Calculations on trimethylamine adsorbed on methylated amorphous SiO2 (a model of SiOCH), with 2.8 Si-CH3 and 1.4 OH per nm² (1.45 nm² cell) with transition-state theory on optB88-vdW//r2SCAN+rVV10 (remark: not checked against measurements; one patch of a glass that a learned potential made; the slab may have a lower form) yield an Arrhenius E_des for intact molecular desorption at 250 °C of 0.82 eV, a log10 k_des (k_des in s⁻¹) for desorption of the intact molecule at 150 °C of 6.4, a log10 k_des (k_des in s⁻¹) for desorption of the intact molecule at 250 °C of 8.3, a log10 k_des (k_des in s⁻¹) for desorption of the intact molecule at 350 °C of 9.5 and a log10 k_des (k_des in s⁻¹) for desorption of the intact molecule at 450 °C of 10.4.